DFT results

| crystal | symmetry | method | remark | alloy formation enthalpy from the I4/mmm parent compounds Ba2MgF6 and Pb2MgF6 [meV atom⁻¹] |
|---|---|---|---|---|
| Ba3PbMg2F12 | Amm2, No. 38 | HSE06 hybrid DFT | - | -16.76 |
| BaPb3Mg2F12 | Amm2, No. 38 | SevenNet-0 (machine-learned potential) | doubtful: the cell and its end members may not have kept one structure | -10.85 |